Computed values

According to DFT-PBEsol, YHfIn2 (#123) has a formation energy of -0.28 eV per atom.

According to DFT (r2SCAN), SrCaAu2P2 (#44) has a formation energy of -1.02 eV per atom.

According to DFT (LDA), MgHg3TeSe3 (#8) has a formation energy of -0.39 eV per atom.

According to DFT (LDA), InGaAl4N5As (#8) (remark: doubtful: it includes the strain energy of another functional's geometry) has a formation energy of -0.94 eV per atom.

At the hybrid DFT (HSE06) level, Ba2MgCd3Ge4 (#21) shows a formation energy of -0.43 eV per atom.

At the r2SCAN+SOC level, CdHg4Se4Te (#119) (remark: doubtful: it includes the strain energy of another functional's geometry) shows a formation energy of -0.36 eV per atom.

According to DFT-PBEsol, copper indium oxide (CuInO2) (#33) has a formation energy of -0.92 eV per atom.

At the DFT (r2SCAN) level, NaAg4I5 (#139) shows a formation energy of -0.62 eV per atom.